Q: What does r²SCAN give for Pd₂SnSr in C2/m, monoclinic?
A: The density of states within about 0.4 eV of the Fermi level is 0.516 states/eV per atom and the highest zone-centre vibration of the computed cell is 190.3 cm⁻¹.

Q: What does MVS give for SeTe₅Ti₃ in P31m, trigonal?
A: The density of states within about 0.4 eV of the Fermi level is 0.424 states/eV per atom.

Task: estimate the LDA result for Ge₄SiSn₇ in P3m1, trigonal.
Answer: density of states within about 0.4 eV of the Fermi level 0.132 states/eV per atom

Q: What does LDA give for Hg₂PbS₆Sn₃ in P3̄1m, trigonal?
A: The density of states within about 0.4 eV of the Fermi level is 0.264 states/eV per atom.

Q: What does GGA-PBEsol give for Ti2AlN in C2/m?
A: The density of states within about 0.4 eV of the Fermi level is 0.496 states/eV per atom and the highest zone-centre vibration of the computed cell is 629.4 cm⁻¹.

Task: estimate the TPSS result for CGeSi₆ in Pm, monoclinic.
Answer: density of states within about 0.4 eV of the Fermi level 0.102 states/eV per atom

Task: estimate the HISS result for TaVSi2Sb2 in P4mm.
Answer: density of states within about 0.4 eV of the Fermi level 0.134 states/eV per atom

Task: estimate the HSE result for ordered Ta₀.₅Nb₀.₅Au₅ in C2/m, monoclinic.
Answer: density of states within about 0.4 eV of the Fermi level 0.504 states/eV per atom

Task: estimate the HISS result for C₂GeTa₂Zr₅ in I4/mmm, tetragonal.
Answer: density of states within about 0.4 eV of the Fermi level 0.505 states/eV per atom

Q: What does r2SCAN+SOC give for MgPd₉Zn₂ in P3̄m1, trigonal?
A: The density of states within about 0.4 eV of the Fermi level is 0.821 states/eV per atom and the energy of mixing from Pd3Zn and Pd3Mg in the Pm-3m structure is 2.429 meV/atom.

Task: estimate the r²SCAN result for BaCu in P6₃/mmc, hexagonal.
Answer: density of states within about 0.4 eV of the Fermi level 0.757 states/eV per atom

Task: estimate the r2SCAN+SOC result for C₂CrN₄Nb₄V in Cm, monoclinic.
Answer: density of states within about 0.4 eV of the Fermi level 0.371 states/eV per atom